| Compound | Case | Functional | Remark | Al-Se distance for Al with 4 neighbors [Å] | Al-Te distance for Al with 4 neighbors [Å] | Al-Se distance for Al with 6 neighbors [Å] | Al-Te distance for Al with 6 neighbors [Å] |
|---|---|---|---|---|---|---|---|
| an α-In2Se3-type monolayer of Al2Se2Te (Se-Al-Te-Al-Se from the bottom) | relaxed from a polar start, fourfold metal below and sixfold above | r2SCAN+rVV10 | not checked against measurements; another form is lower than the polar one | 2.47 | 2.52 | 2.51 | 2.84 |